Computed values

cubic PtSbTe (#198) / PBEsol / mass per unit volume 10.54 g/cm³ / formation energy with respect to competing phases 37 meV per atom / Fermi-level density of states 0.45 per eV per atom
IO3 (P-1) / optB88-vdW / mass per unit volume 5.20 g/cm³ / formation energy with respect to competing phases 141 meV per atom
cubic CuAl5S8 (#216) / r2SCAN / mass per unit volume 3.06 g/cm³ / formation energy with respect to competing phases -11 meV per atom / cohesive energy 4.43 eV per atom [experiment: Cu0.5Al2.5S4 (alloy, spinel, Fd-3m): density = 3.06 g/cm³ (X-ray density)]
tetragonal Tm4GeSe3 (#139) / r2SCAN+rVV10 / mass per unit volume 9.01 g/cm³ / formation energy with respect to competing phases -7 meV per atom / Fermi-level density of states 0.30 per eV per atom
orthorhombic BaMgSi (#62) / r2SCAN+rVV10 / mass per unit volume 3.83 g/cm³ / formation energy with respect to competing phases 50 meV per atom / cohesive energy 3.39 eV per atom [experiment: BaMgSi (anti-PbFCl type, P4/nmm): density = 3.76 g/cm³ (from cell volume, X-ray)]
monoclinic Mn2Al2Sb (#12) / r2SCAN / mass per unit volume 5.43 g/cm³ / formation energy with respect to competing phases 274 meV per atom / cohesive energy 3.26 eV per atom / Fermi-level density of states 0.29 per eV per atom
tetragonal ThRuSiN (#129) / r2SCAN / mass per unit volume 8.78 g/cm³ / cohesive energy 6.66 eV per atom / Fermi-level density of states 0.353 per eV per atom
Mg7Cd24BeTe32 (Fmm2) / HSEsol / mass per unit volume 5.42 g/cm³ / formation energy with respect to competing phases 7 meV per atom
tetragonal CaMg8Ni4 (#139) / r2SCAN / mass per unit volume 3.42 g/cm³ / formation energy with respect to competing phases 56 meV per atom / cohesive energy 2.72 eV per atom / Fermi-level density of states 0.46 per eV per atom
AgBi5Nb4O18 (Cm) / r2SCAN / mass per unit volume 7.87 g/cm³ / formation energy with respect to competing phases 9 meV per atom / cohesive energy 5.32 eV per atom
SrAuIn (Pnma) / r2SCAN+rVV10 / mass per unit volume 8.58 g/cm³ / formation energy with respect to competing phases -35 meV per atom / cohesive energy 3.54 eV per atom / Fermi-level density of states 0.37 per eV per atom
Mg15CdB144N16 (R3m) / r2SCAN / mass per unit volume 2.70 g/cm³ / formation energy with respect to competing phases 1 meV per atom / cohesive energy 6.07 eV per atom
orthorhombic nickel monoboride (#63) / r2SCAN+rVV10 / mass per unit volume 7.35 g/cm³ / formation energy with respect to competing phases 1 meV per atom / cohesive energy 5.86 eV per atom / Fermi-level density of states 0.26 per eV per atom [experiment: density = 7.13 g/cm³ (CrB type)]
orthorhombic Y4AgSe3 (#65) / r2SCAN / mass per unit volume 5.91 g/cm³ / formation energy with respect to competing phases 31 meV per atom / cohesive energy 4.93 eV per atom / Fermi-level density of states 0.64 per eV per atom
monoclinic Sc8VSi7O28 (#8) / r2SCAN0 / mass per unit volume 3.47 g/cm³ / formation energy with respect to competing phases 8 meV per atom
orthorhombic GdNiAl2 (#63) / r2SCAN / mass per unit volume 6.22 g/cm³ / formation energy with respect to competing phases -24 meV per atom / cohesive energy 4.60 eV per atom / Fermi-level density of states 0.45 per eV per atom
Zr5Sb4 (I4/m) / r2SCAN / mass per unit volume 6.43 g/cm³ / cohesive energy 4.94 eV per atom / Fermi-level density of states 0.745 per eV per atom
Mg3HgTe4 (I-42m) / r2SCAN+rVV10 / mass per unit volume 4.83 g/cm³ / formation energy with respect to competing phases 10 meV per atom / cohesive energy 2.83 eV per atom
tetragonal Ag2CdSnTe4 (#121) / r2SCAN+rVV10 / mass per unit volume 5.97 g/cm³ / formation energy with respect to competing phases 26 meV per atom / cohesive energy 2.87 eV per atom
monoclinic SrNi7Ge12O32 (#8) / r2SCAN+U / mass per unit volume 5.70 g/cm³ / formation energy with respect to competing phases 104 meV per atom
NiAs-type vanadium monophosphide / r2SCAN / mass per unit volume 4.85 g/cm³ / cohesive energy 4.94 eV per atom / Fermi-level density of states 0.378 per eV per atom [experiment: density = 5 g/cm³ (X-ray)]
orthorhombic Y3Co2Si7 (#65) / r2SCAN / mass per unit volume 4.89 g/cm³ / formation energy with respect to competing phases 47 meV per atom / cohesive energy 5.17 eV per atom / Fermi-level density of states 0.46 per eV per atom
Tl2Ba2CuO6 (I4/mmm) / r2SCAN / mass per unit volume 7.95 g/cm³ / formation energy with respect to competing phases 0 meV per atom / cohesive energy 4.25 eV per atom / Fermi-level density of states 0.06 per eV per atom [experiment: density = 8.06 g/cm³]
inverse spinel Zn2SnO4 (Imma) / r2SCAN / mass per unit volume 6.40 g/cm³ / formation energy with respect to competing phases 17 meV per atom / cohesive energy 4.19 eV per atom [experiment: Zn2SnO4 (spinel, Fd-3m): density = 6.393 g/cm³ (X-ray density)]
orthorhombic Co6Ge2B (#38) / r2SCAN / mass per unit volume 8.80 g/cm³ / formation energy with respect to competing phases 84 meV per atom / cohesive energy 4.73 eV per atom / Fermi-level density of states 0.58 per eV per atom
Sr16Y8Ta7VO48 (I4/m) / r2SCAN / mass per unit volume 6.22 g/cm³ / formation energy with respect to competing phases 30 meV per atom / cohesive energy 6.63 eV per atom
tetragonal HfTa2 (#139) / r2SCAN / mass per unit volume 15.37 g/cm³ / formation energy with respect to competing phases 103 meV per atom / cohesive energy 7.33 eV per atom / Fermi-level density of states 1.22 per eV per atom
trigonal TiMnFe4 (#164) / r2SCAN / mass per unit volume 7.14 g/cm³ / formation energy with respect to competing phases 88 meV per atom / cohesive energy 4.46 eV per atom / Fermi-level density of states 0.76 per eV per atom
orthorhombic YSbSe3 (#62) / r2SCAN / mass per unit volume 5.55 g/cm³ / formation energy with respect to competing phases 69 meV per atom / cohesive energy 4.02 eV per atom
orthorhombic BT4 (#59) / r2SCAN / mass per unit volume 4.50 g/cm³ / formation energy with respect to competing phases 9 meV per atom / cohesive energy 6.68 eV per atom [experiment: density = 4.55 g/cm³ (298 K)]
Co5O8 (C2/m) / r2SCAN / mass per unit volume 5.68 g/cm³ / formation energy with respect to competing phases 73 meV per atom / cohesive energy 4.77 eV per atom / Fermi-level density of states 0.24 per eV per atom
monoclinic Ba3Ge2Se7 (#14) / r2SCAN+rVV10 / mass per unit volume 5.08 g/cm³ / formation energy with respect to competing phases 8 meV per atom / cohesive energy 4.25 eV per atom